Computed values

crystal	system	theory	remark	Arrhenius activation energy of molecular desorption at 250 °C [eV]	log10 of the desorption prefactor of the molecularly adsorbed species in s⁻¹ at 250 °C	log10 of the first-order rate constant for molecular desorption in s⁻¹ at 150 °C	log10 of the first-order rate constant for molecular desorption in s⁻¹ at 250 °C	log10 of the first-order rate constant for molecular desorption in s⁻¹ at 350 °C	log10 of the first-order rate constant for molecular desorption in s⁻¹ at 450 °C
methylated a-SiO₂ (SiOCH model) with 2.8 Si-CH₃ and 1.4 OH per nm²	butyl(dimethylamino)dimethylsilane adsorbed, slab cell with a surface area of 1.45 nm²	transition-state theory on r2SCAN+rVV10	not checked against measurements; one patch of a glass that a learned potential made; the slab may have a lower form	0.96	19.2	7.8	10.0	11.4	12.5
amorphous Al2O3 with 7.2 OH per nm²	W(CO)6 adsorbed, 1.11 nm² cell	transition-state theory on r2SCAN+rVV10	not checked against measurements; includes a surface proton's move; one patch of a glass that a learned potential made; the slab has a lower form	0.69	17.3	9.0	10.6	11.7	12.4